Calculated properties

Ti3Ge2 in P4/mbm, #127 by r2SCAN meta-GGA → states at the Fermi level 0.66 per eV per atom
PtAu2Zn in P4/mmm by r2SCAN meta-GGA → interband ε2 (3 eV) 10, interband ε2 (5 eV) 6.0